Simulation summary

Fe3MnO16P4 (Pmn21) was studied in r2SCAN+U, where its magnetisation equals 0.042 T.
AlBa4Si3 (Pmm2) was studied in r²SCAN, where its magnetisation equals 0.031 T and its spin polarisation at Fermi level equals -34 %.
NaVTe2 (C2/m) was studied in r2SCAN+rVV10, where its magnetisation equals 0.23 T and its spin polarisation at Fermi level equals 78 %.
Within r²SCAN, La3AgZn (Cmcm) is found to have a magnetisation of 0.028 T and a spin polarisation at Fermi level of 11 %.
Within r²SCAN, Ge2Sb2Sc5 (Cmce) is found to have a magnetisation of 0.037 T and a spin polarisation at Fermi level of 27 %.
Within r2SCAN+U, O12Sb4V (P1) is found to have a magnetisation of 0.057 T.
Cl6CsLiOs (P312) was studied in r2SCAN+rVV10, where its magnetisation equals 0.087 T.
Within r²SCAN, In9Ni4Sc11 (Cmmm) is found to have a magnetisation of 0.018 T and a spin polarisation at Fermi level of -6 %.
NiPt2 (Pnma) was studied in r²SCAN, where its magnetisation equals 0.46 T and its spin polarisation at Fermi level equals -29 %.
Within r²SCAN, Ba2EuO6Pt (Fm-3m) is found to have a magnetisation of 0.39 T and a spin polarisation at Fermi level of 100 %.
Within r²SCAN, K2MgNpO6 (Fm-3m) is found to have a magnetisation of 0.085 T and a spin polarisation at Fermi level of -100 %.
BiEu3O16V4 (C222) was studied in r²SCAN, where its magnetisation equals 0.62 T.